- SrMn2Sb2 [P-3m1, No. 164], Si-for-Sb substitution (SiSb), 1 out of 12: r2SCAN+rVV10 (remark: doubtful) total magnetization of the cell 0.111 μB, maximum local spin moment 4.246 μB
- Be3CdZn3S7 [R3m], neutral Li interstitial, 42-atom cell: BEEF-vdW (remark: doubtful) total magnetization of the cell 0.115 μB, maximum local spin moment 0.017 μB
- CsBr3 [Pnma, No. 62], Se-for-Br substitution (SeBr) (4-fold site), 1 out of 24: r2SCAN+D3(BJ) total magnetization of the cell 1 μB, maximum local spin moment 0.421 μB
- Hf2N2Se [Immm, No. 71], Bi-for-Se substitution (BiSe), 1 out of 5: EV93 total magnetization of the cell 0.997 μB, maximum local spin moment 0.340 μB
- Na2MnSnBr6 [R3, No. 146], neutral antisite Na on the Sn sublattice (NaSn), 40-site supercell: r2SCAN total magnetization of the cell 19 μB, maximum local spin moment 4.543 μB
- LT-TiPtGe, Ta-for-Ge substitution (TaGe), 1 out of 8: mTASK total magnetization of the cell 1 μB, maximum local spin moment 0.330 μB
- gahnite (ZnAl2O4), Cd-for-Al substitution (CdAl), 1 out of 16: r2SCAN+rVV10 total magnetization of the cell 1 μB, maximum local spin moment 0.119 μB
- Al2CS [I-42d, No. 122], As-for-S substitution (AsS), 1 out of 10: rVV10 total magnetization of the cell 1 μB, maximum local spin moment 0.228 μB
- NaCaCoH6 [F-43m], neutral Ca vacancy, 36-atom cell: N12 total magnetization of the cell 2 μB, maximum local spin moment 0.467 μB
- KTaO3 [Pm-3m, No. 221], Ru-for-Ta substitution (RuTa), 1 out of 8: r2SCAN total magnetization of the cell 3 μB, maximum local spin moment 1.683 μB
- WO3 [P-421m, No. 113], Au-for-W substitution (AuW), 1 out of 8: AM05+U (remark: doubtful) total magnetization of the cell 0.013 μB, maximum local spin moment 0.002 μB
- CuBSSe [Cc, No. 9], Sb-for-S substitution (SbS), 1 out of 10: PBEsol (remark: doubtful) total magnetization of the cell 0.184 μB, maximum local spin moment 0.020 μB
- Cu2ZrSSeTe [P-1, No. 2], neutral antisite Se on the Cu sublattice (SeCu) (next to 1 Cu, 2 S, 2 Se and 2 Zr), 24-site supercell: r2SCAN (remark: doubtful: the moment doesn't fit the electron count, so bands are partly filled on this k-mesh) total magnetization of the cell 0.766 μB, maximum local spin moment 0.250 μB
- pseudobrookite-type FeTi2O5, N-for-O substitution (NO) (next to 1 Fe and 3 Ti), 1 out of 30: r2SCAN+rVV10 total magnetization of the cell 25 μB, maximum local spin moment 3.676 μB
- Zn2SiO4 phase II, Mn-for-Zn substitution (MnZn), 1 out of 12: r2SCAN total magnetization of the cell 5 μB, maximum local spin moment 4.231 μB
- InAl5PAs5 [P3m1, No. 156], Cd-for-In substitution (CdIn), 1 out of 4: PBEsol (remark: doubtful: the moment doesn't fit the electron count, so bands are partly filled on this k-mesh) total magnetization of the cell 0.556 μB, maximum local spin moment 0.082 μB
- In4Al2P3As3 [P3m1, No. 156], neutral antisite P on the Al sublattice (PAl) (site 1 of 2), 48-site supercell: GAM (remark: doubtful) total magnetization of the cell 0.213 μB, maximum local spin moment 0.024 μB
- ordered In0.375Ga0.125Al0.5As [Cm, No. 8], neutral missing In atom (VIn) (site 3 of 3), 32-site supercell: LDA (remark: doubtful: the moment doesn't fit the electron count, so bands are partly filled on this k-mesh) total magnetization of the cell 0.768 μB, maximum local spin moment 0.435 μB
- MnPdO4 [C2/m], neutral Pd-on-Mn antisite, 36-atom cell: LDA+U (remark: not the ground state) total magnetization of the cell 15 μB, maximum local spin moment 3.085 μB
- Ba2OsHO6 [Cm, No. 8], K-for-Ba substitution (KBa), 1 out of 10: r2SCAN (remark: not the ground state) total magnetization of the cell 4 μB, maximum local spin moment 0.414 μB
- Li2MnF5 [C2/c], neutral Li vacancy, 32-atom cell: PBEsol total magnetization of the cell 1 μB, maximum local spin moment 3.272 μB
- Si2C3 [Cm], F substituting for C (site 6 of 6), 1 in 30: TM total magnetization of the cell 1 μB, maximum local spin moment 0.340 μB
- SrMg2Ti2O7 [Imm2, No. 44], neutral native Sr interstitial (Sr_i), 24-site supercell: r2SCAN (remark: doubtful: the moment doesn't fit the electron count, so bands are partly filled on this k-mesh) total magnetization of the cell 1.25 μB, maximum local spin moment 0.344 μB
- Mn3GaN [R-3m, No. 166], O-for-N substitution (ON), 1 out of 7: HSE06 total magnetization of the cell 65.33 μB, maximum local spin moment 2.977 μB